DFT-PBE run on hexagonal iron(II) selenide finished: formation energy per atom = -0.1 eV per atom; vs lab value: formation enthalpy -0.39 eV/atom (NiAs type, 298 K)
PET-MAD-S 1.6 (machine-learned potential) run on Zr3Sn3N8 (Imm2) finished: formation energy per atom = -0.8 eV per atom
DFT-PBE run on cubic Er₄CrGa₁₂ (#229) finished: formation energy per atom = -0.5 eV per atom
r2SCAN+D3(BJ) run on Al8Se5S3 (P3m1) (remark: doubtful: it includes the strain energy of another functional's geometry) finished: formation energy per atom = -0.9 eV per atom
DFT-r2SCAN run on tetragonal bismuth sodium titanate (#99) (remark: doubtful: it relaxed to a cell whose proportions differ from the given one's by over 8%) finished: formation energy per atom = -2.7 eV per atom
r2SCAN+rVV10 run on trigonal Sn₂SiGe₃ (#156) finished: formation energy per atom = 0.1 eV per atom
DFT (LDA) run on PbGe4Se2Te3 (I4mm) finished: formation energy per atom = -0.1 eV per atom
DFT (LDA) run on rhombohedral RuIrSi₄ (#166) (remark: doubtful: it includes the strain energy of another functional's geometry) finished: formation energy per atom = -0.4 eV per atom
DFT-PBEsol run on orthorhombic K₃Ca₂SbO₆ (#70) finished: formation energy per atom = -2.1 eV per atom
rev-vdW-DF2 run on Ge2SSe3 (P3m1) finished: formation energy per atom = -0.2 eV per atom
DFT-PBE run on trigonal HfZrTiO₆ (#156) (remark: doubtful: it includes the strain energy of another functional's geometry) finished: formation energy per atom = -3.2 eV per atom
PET-OMat-S (machine-learned potential) run on rhombohedral Co₃Pd₂Ni₂ (#160) finished: formation energy per atom = 0.1 eV per atom
DFT-r2SCAN run on orthorhombic Mg₂SeTe (#31) finished: formation energy per atom = -1.2 eV per atom
DFT-PBE run on rhombohedral In₂Al₂PSb₃ (#160) finished: formation energy per atom = -0.2 eV per atom
PET-OMat-S (machine-learned potential) run on Mn3Ni3Ge2 (Amm2) finished: formation energy per atom = -0.1 eV per atom
DFT-PBE run on cubic SnGe₇ (#215) finished: formation energy per atom = 0.0 eV per atom